DFT results

Task: estimate the DFT (LDA) result for CuTiO2 (R3m).
Answer: density of states within about 0.2 eV of the Fermi level 0.502 states/eV per atom and mean Fermi velocity 3.026 10⁵ m/s

Q: What does HSE06@PBE give for Rb₂Au₂I₅Cl (Cm, No. 8)?
A: The calculated smallest direct gap is 1.134 eV.

Task: estimate the DFT-PBE result for Li₄Au₂SnPb (R3m, No. 160) (on the lattice of Li4Au2GaPb).
Answer: calculated band gap 0.00 eV

Q: What does PET-MAD-S 1.6+D3(BJ) (machine-learned potential) give for Sc₂YAl₂N₅ (R3̄m, No. 166)?
A: The shear modulus (Hill average) is 146.9 GPa, the Young's modulus (Hill average) is 356.9 GPa, the elastic constant C11 is 415.2 GPa, the elastic constant C12 is 125.0 GPa, the elastic constant C13 is 81.62 GPa and the elastic constant C33 is 467.7 GPa.